DFT results

| Compound | Symmetry | Case | Functional | Isotropic ¹⁴N hyperfine coupling a [MHz] | Axial ¹⁴N hyperfine coupling b (A∥ = a + 2b) [MHz] | Quadrupole coupling eQVzz/h of ¹⁴N [MHz] | Net spin on the atom (in its Voronoi cell) [electrons] |
|---|---|---|---|---|---|---|---|
| beta-Si3N4 | P63/m | vacancy of N next to a vacancy of Si, charge 0, spin 1/2, on the N site with 3 Si at a mean 1.73 Å, about Cs symmetry, nucleus: N with 3 Si at 1.70 to 1.75 Å, 2.7 Å from the atom with the most spin, mean of 2 alike | PBEsol on HSE06 geometries | 4.74 | 2.52 | -2.01 | 0.047 |